Calculated properties

## α-quartz SiO2 [P3_221, no. 154], germanium incorporated on the silicon sublattice, charge -1, spin 1/2, about C1 symmetry, nucleus: O with 1 Si at 1.58 Å and 1 Ge at 1.81 Å, 1.81 Å from the atom with the most spin
r²SCAN on HSE06 geometries results
remark: a lower, rearranged state exists; in a test radical the isotropic part was over 25% off the all-electron value
isotropic ¹⁷O hyperfine coupling a: -60.0 MHz
axial ¹⁷O hyperfine coupling b (A∥ = a + 2b): -3.33 MHz

## a-InGaZnO4 at a low density of 5.53 g/cm³, Ga atom (neighbours O at 1.81, 1.84, 1.86 and 1.89 Å; nearest metal Zn at 3.12 Å), pristine, quenched model 8
LAK ΔSCF on r²SCAN geometries results
remark: not checked against measurements; a learned potential made the glass
core-level Ga 2p binding-energy shift (relative to its element's mean in the defect-free film): 0.30 eV

## HfO2(-111) (monoclinic, hydroxylated, 2.3 terminal OH nm⁻² + 2.3 bridging OH nm⁻²), W atom (bonded to 6 C) of intact adsorbed W(CO)6, adsorbate coverage of 0.76 per nm²
r²SCAN ΔSCF on r²SCAN+rVV10 geometries results
remark: its lab check passed, but had no case like this; its calibration, in a metal, may not carry over; a bond of the surface opens; less sure for a transition metal in a compound
core-level W 4f7/2 binding energy (from the vacuum level of the adsorbate-free surface, calibrated to one measured line): 36.52 eV

## clean Ru(0001) surface, reaction HfCp(NMe2)3 → Hf(C5H5)(NMe2)2* + NMe2* (HfCp(NMe2)3 = (cyclopentadienyl)tris(dimethylamido)hafnium) at a full inhibitor layer of trimethylamine (bound by NMe3 → C3H8N* + ½ H2; 3.2 per nm²), less one molecule per cell,, surface cell area 1.57 nm², p = 10 Pa
transition-state theory on r²SCAN+rVV10 results
remark: not checked against measurements; an unconfirmed saddle; the inhibitors move aside, over an unknown barrier; the product can fall back, so it assumes a further step that takes 1 s; with estimated vibrations
log10 of the net rate per site in s⁻¹, ignoring competing reactions (150 °C): -26.9
log10 of the net rate per site in s⁻¹, ignoring competing reactions (250 °C): -25.7
log10 of the net rate per site in s⁻¹, ignoring competing reactions (350 °C): -24.8